Calculated properties

## tetragonal FeMn4Zr5 in P4/mmm
r2SCAN+SOC results
m_orb(Fe) for M ∥ c: 0.036 Bohr magnetons
orbital magnetic moment of iron with spins along the a axis: 0.036 Bohr magnetons